First-principles data

Within HSE06, Mo3Sb in Pm-3n is found to have an incompressibility of 251 GPa. TiTaSb in I4/mmm, No. 139 was studied in PBEsol, where its incompressibility equals 139 GPa. CrNb in Pm-3m, No. 221 was studied in r2SCAN, where its incompressibility equals 218 GPa. copper indium disulfide in Pmn21, No. 31 was studied in PET-OMAD-S (machine-learned potential), where its incompressibility equals 68 GPa. As measured, CuInS2 (chalcopyrite, I-42d) has a bulk modulus of 71.1 GPa.